amorphous SiO₂ with 4.1 OH per 100 Å² of surface, reaction C4H10O3P* + H2 → BuPO3H2 + H* at a full inhibitor layer of butylphosphonic acid (bound by BuPO3H2 + OH* → PC4H10O3* + H2O; 3.4 per nm²), 1.45 nm² slab cell, gas phase at 10 Pa | transition-state theory on ωB97M-V//r2SCAN+rVV10 (remark: r2SCAN+rVV10 missed its lab check on layers' densities and losses; one patch of a glass that a learned potential made; the loss may only thin the layer; the slab has a lower form) | log10(net TOF / s⁻¹) at 150 °C, without competing reactions -17.5 | log10(net TOF / s⁻¹) at 250 °C, without competing reactions -14.0 | log10(net TOF / s⁻¹) at 350 °C, without competing reactions -11.6 | log10(net TOF / s⁻¹) at 450 °C, without competing reactions -9.9